Ti$_3$Bi [P6$_3$/mmc] by PBEsol => density of states within about 0.2 eV of the Fermi level 1.501 states/eV per atom
NaLaRu$_2$O$_6$ [P4/mmm] by MS2 => density of states within about 0.2 eV of the Fermi level 0.417 states/eV per atom, spin polarisation near the Fermi level -9.16 %, largest spin moment on one atom 1.265 μB